DFT results

r²SCAN gives ThAu2Pb in Fm-3m, #225 a volumetric mass density of 14.52 g/cm^3, an energy relative to the most stable decomposition products of 5 meV atom⁻¹, an E_coh per atom of 4.49 eV per atom and an electronic DOS g(EF) of 0.35 per eV per atom.
r²SCAN gives CsNaLiCl3 in Imm2 a volumetric mass density of 2.74 g/cm^3, an energy relative to the most stable decomposition products of 32 meV atom⁻¹ and an E_coh per atom of 3.32 eV per atom.
r²SCAN gives LiSbSe2 in C2/c, #15 a volumetric mass density of 4.89 g/cm^3, an energy relative to the most stable decomposition products of -1 meV atom⁻¹ and an E_coh per atom of 3.01 eV per atom.
r²SCAN predicts that Li2CuAlAs2 in P-4m2, #115 has a volumetric mass density of 4.26 g/cm^3, an energy relative to the most stable decomposition products of 38 meV atom⁻¹ and an E_coh per atom of 3.29 eV per atom.
r²SCAN predicts that SeO2 in Cc has a volumetric mass density of 3.89 g/cm^3, an energy relative to the most stable decomposition products of 43 meV atom⁻¹ and an E_coh per atom of 3.40 eV per atom. In the lab, SeO2 (selenolite, tetragonal, P42/mbc) shows a density of 4.161 g/cm³ (299 K, X-ray diffraction).
rev-vdW-DF2 predicts that NaSb3F10 in P63, #173 has a volumetric mass density of 4.29 g/cm^3 and an energy relative to the most stable decomposition products of -2 meV atom⁻¹. In the lab, it shows a density of 4.23 g/cm³ (measured density).
r²SCAN gives CsPt3PbBi2 in R-3m a volumetric mass density of 9.79 g/cm^3, an E_coh per atom of 3.72 eV per atom and an electronic DOS g(EF) of 0.922 per eV per atom.
r²SCAN gives matlockite-type YOCl a volumetric mass density of 4.59 g/cm^3, an energy relative to the most stable decomposition products of 17 meV atom⁻¹ and an E_coh per atom of 6.18 eV per atom.